Simulation summary

eta-AuSn₄(001) [#68] (slab thickness = 13.1 Å) was studied in DFT (PBE), where its work function equals 4.24 eV. Within RPBE, a (101)-oriented film of PdZn (approx. thickness 9 Å, Hg instead of the outermost Zn) is found to have a work function of 4.35 eV. Within DFT (PBEsol), NiSi₂Ti(100) [#31] (slab thickness = 3.8 Å) is found to have a work function of 4.59 eV. Within DFT (PBE), the (010) surface of SnSi2CGe2 [Imm2] (7.8 Å film) is found to have a work function of 4.47 eV. Within DFT-LDA, a sheet of NbSe2 [P63/mmc] (2 layers) (remark: doubtful) is found to have a work function of 5.83 eV. Within DFT-LDA, AuMn₂Ni(110) [#123] (slab thickness = 4.2 Å) is found to have a work function of 4.53 eV. A (001)-oriented film of Au₂Sc (approx. thickness 13 Å, Li instead of the outermost Au) was studied in PBEsol+SOC, where its work function equals 3.05 eV. A (0001)-oriented film of lead (around 15 Å in thickness) was studied in r2SCAN meta-GGA, where its work function equals 3.83 eV.